At the HSE06 level, F₆GeHg₂Sr (Fm3̄m) shows a computed band gap of 3.85 eV.